{"formula": "AlF3", "case": "Al PKA, 176-atom α-AlF3 supercell at 0 K, 6-fold F-coordinated recoil atom, v ∥ [1 -0.14 -0.86 -0.18], 22° to the nearest bond, b = 0.5 Å for the F atom 4.1 Å ahead, one trajectory, T_recoil = 56.3 eV", "xc": "r2SCAN molecular dynamics", "number of surviving Al vacancies": 0.00, "number of surviving F vacancies": 1, "number of displaced atoms remaining (interstitial, off-site or antisite)": 2, "number of replacement atoms (excluding antisites)": 0.00, "final PKA displacement [Å]": 0.3}